{"compound": "Pt4Si3Ge5", "space_group": "P-43m", "method": "optB88-vdW", "cell volume per atom [Å^3/atom]": 18.3}